With hybrid DFT (HSE06), we obtain for a nitrogen vacancy defect in InAl7N8 (Cm, #8) (Wyckoff 4b, (x, y, z) = (0.03, 0.27, 0.19)) (remark: further charges may be stable) a transition level above valence band (+3/+2) of 0.21 eV, a transition level below conduction band (+3/+2) of 4.34 eV, a transition level above valence band (+2/+1) of 0.40 eV, a transition level below conduction band (+2/+1) of 4.15 eV, a transition level above valence band (+1/0) of 3.78 eV and a transition level below conduction band (+1/0) of 0.77 eV.

Calculations on Sn at infinite dilution in ZrCoGa (P-62m, #189) with DFT (r2SCAN) (remark: it replaces Ga) yield a heat of solution at saturation of 0.25 eV and a change of volume of 6.9 Å³ per solute atom.